First-principles data

At the ωB97M-V/SMD//B3LYP-D4 level, the transition state in the aqueous cleavage of the Ti-O bond of TiF3-OTi(OH)3 (a cluster model of TiO2) by water (3 further explicit waters, in pure water, hydrolysis; at this point: Ti-O breaks) shows a Ti-O Wiberg bond order (bond to the leaving group) of 0.05, an intrinsic atomic orbital charge on the central Ti of 1.62 e and an intrinsic atomic orbital charge on the leaving O of -0.78 e.
At the ωB97M-V/SMD//B3LYP-D4 level, the Ti-O scission intermediate (TiO2 model cluster: Ti(OH)3-OTi(OH)3, etchant: H2SO4, solvent: water) (3 further explicit waters, etchant at 1 mol/L, its parts already together, a path on which the metal first binds the new group; at this point: with the bond whole and a new group other than water on the metal) shows a Ti-O Wiberg bond order (bond to the leaving group) of 0.47, an intrinsic atomic orbital charge on the central Ti of 1.49 e and an intrinsic atomic orbital charge on the leaving O of -0.76 e.
According to ωB97M-V/SMD//B3LYP-D4, the second intermediate in the aqueous cleavage of the Ti-O bond of Ti(OH)3-OTi(OH)3 (a cluster model of TiO2) by HF with H3O⁺ (3 further explicit waters, etchant at 1 mol/L, its parts already together, a path on which the metal first binds the new group; at this point: with the bond whole and a new group other than water on the metal) has a Ti-O Wiberg bond order (bond to the leaving group) of 0.32, an intrinsic atomic orbital charge on the central Ti of 1.51 e, an intrinsic atomic orbital charge on the leaving O of -0.77 e and a Ti-F Wiberg bond order (new bond) of 0.74.
According to ωB97M-V/SMD//B3LYP-D4, the first intermediate in the aqueous cleavage of the Ti-O bond of Ti(OH)3-OTi(OH)3 (a cluster model of TiO2) by H2O2 (keeping its O-O bond) (3 further explicit waters, etchant at 1 mol/L, a path on which the metal first binds the new group; at this point: with the bond whole and a new group other than water on the metal) has a Ti-O Wiberg bond order (bond to the leaving group) of 0.88, an intrinsic atomic orbital charge on the central Ti of 1.50 e and an intrinsic atomic orbital charge on the leaving O of -0.74 e.
According to ωB97M-V/SMD//B3LYP-D4, the second transition state (TS2) on the pathway in which HF2⁻ attacks Ti(OH)2F-OTi(OH)3 (a cluster representing TiO2) in water and breaks its Ti–O bond (3 further explicit waters, etchant at 1 mol/L, a path on which the metal first binds the new group; at this point: Ti-F forms) has a Ti-O Wiberg bond order (bond to the leaving group) of 0.92, an intrinsic atomic orbital charge on the central Ti of 1.56 e, an intrinsic atomic orbital charge on the leaving O of -0.76 e and a Ti-F Wiberg bond order (forming bond) of 0.04.